[DFT-PBEsol] Cd2HgZnS4 (Pm, no. 6), under biaxial strain of +1.5% in the (001) plane: electron effective mass = 0.09 electron masses
[DFT-r2SCAN] Ba2CuO3 (Immm, no. 71), uniaxially strained by -2.4% along [010]: lattice constant a = 3.829 Å, lattice constant b = 4.017 Å, lattice constant c = 13.15 Å, density = 6.342 g/cm³, mean distance to the nearest neighbour = 2.207 Å, shortest distance from Cu to its first shell of neighbours = 1.941 Å
[DFT (LDA)] V2MoO8 (C2/m, no. 12): density of states within about 0.4 eV of the Fermi level = 0.165 states/eV per atom
[rev-vdW-DF2] NbPt2Se4Te2 (Cm, no. 8): volume = 23.2 Å³ per atom